- Sr2CaPaO6 (space group P21/c): r2SCAN meta-GGA ΔE$_{f}$ -3.23 eV per atom